Formula & Symmetry & System & Functional & Remark & Result \\
\hline
Nb$_6$PtAg & Pm-3 & substitutional Li on the Ag site, 1 in 4 & SG4 & - & substitutional energy 0.67 eV \\
Hf$_2$Ti$_5$N$_7$ & R-3m & substitutional Pb on the Ti site (site 3 of 3), 6.67% Pb & LDA & - & near-Fermi-level density of states (DOS, window half-width ≈ 0.4 eV) 0.387 states/eV per atom \\
K4SnPbSe2Te2 & Pm & - & WC & doubtful: it includes the strain energy of another functional's geometry & enthalpy of mixing ΔH$_{mix}$ from the P21/m end members K$_2$PbSeTe and K$_2$SnSeTe 0.245 meV per atom \\
aluminum diboride (AlB$_2$) & P6/mmm & (11-20) face, 6.0 Å film & WC & doubtful: it includes the strain energy of another functional's geometry & γ$_{surf}$ 2.31 J m-2 \\